DFT results

With PBEsol ΔSCF on r2SCAN+rVV10 geometries, we obtain for a Zr atom (in C2H6NZr; bonded to N, and to 4 O of the surface) of the adsorbed product of the step O-H* + (O)2Zr(NMe2)2* → (O)3Zr(NMe2)* + HNMe2 (earlier: Zr(NMe2)4 binds at O-H and loses NMe2 as HNMe2, then the grafted group loses NMe2 as HNMe2 to another O-H) on amorphous SiO2 bearing 4.1 OH groups per square nanometer (adsorbed at a surface density of 0.69 × 10¹⁴ per cm²) (remark: its lab check passed, but had no case like this; one small patch, and a learned potential made the glass; the surface is metastable, as it has a lower form; its calibration, in a metal, may not carry over; the product may have lower forms; less sure for a transition metal in a compound) a Zr 3d5/2 core-level binding energy (CLBE, from the surface's pre-adsorption vacuum level, aligned to one measured peak) of 187.39 eV.
With PBE0-D3(BJ)/SMD//B3LYP-D4 with no outer waters, we obtain for the aqueous conversion of [In(C2H3O2)3(H2O)3] (octahedral, singlet, ligand bound by 3 carboxyl O) to [In(C2H3O2)3(H2O)] (capped trigonal prismatic, singlet, ligand bound by 6 carboxyl O) (balanced by liquid water; ligand, in any protonation state: acetate) (remark: not checked against measurements) a ΔG°(25 °C) of -2.1 kJ/mol.
With transition-state theory on rev-vdW-DF2 with r2SCAN+rVV10's prefactor, we obtain for isolated Ga_ad on H:Si(100)-(2×1) (one Si–H bond per dimer atom) (remark: the same calculation in r2SCAN+rVV10 missed its lab check on barriers) a hop frequency per pathway in the easiest direction at 25 °C of 1.7e+10 s⁻¹ and a hop frequency per pathway in the easiest direction at 100 °C of 4.3e+10 s⁻¹.
Calculations on the wet-etch step in which H3PO4 in water breaks the Ti-O bond of the TiO2 cluster model Ti(OH)2F-OTi(OH)3 (with 3 extra explicit water molecules and 1 M etchant, route where the new group first attaches to the metal) with ωB97M-V/C-PCM//B3LYP-D4 (remark: this method missed its lab check; the vibrations don't confirm a saddle; the metal has fewer neighbors than in many solids, so may react far more easily than its film; the metal may hold too few waters; ωB97M-V's barriers on metals are below measured ones; forms with a further bridge, which can be much lower, were left out) yield a largest free energy barrier at 25 °C measured from the reactants or any preceding minimum of 63.2 kJ/mol and a log10 of the per-bond transition state theory rate in s⁻¹ at 25 °C in 1 M etchant of 1.7.